First-principles data

Ir3Si2(10-12) in P-3m1
functional: r2SCAN meta-GGA
vacuum work function: 5.2 eV

Tl-1201 (TlSr2CuO5) in P4/mmm, (110) surface
functional: r2SCAN meta-GGA
vacuum work function: 5.0 eV

RuGe2(10-1) in C2/m
functional: r2SCAN meta-GGA
vacuum work function: 4.6 eV

Ti10Sn3Sb3(10-10) in P-62m
functional: DFT (PBEsol)
vacuum work function: 4.4 eV

Y2Hf2N3 in C2/m, (20-1) surface
functional: r2SCAN meta-GGA
vacuum work function: 3.0 eV

GdHg3 in P63/mmc, (11-20) surface
functional: r2SCAN meta-GGA
vacuum work function: 4.0 eV

Fe3Ni8(113) in C2/m
functional: r2SCAN meta-GGA
vacuum work function: 5.0 eV

antiperovskite MgCo3C in Pm-3m, (110) surface
functional: r2SCAN meta-GGA
vacuum work function: 4.3 eV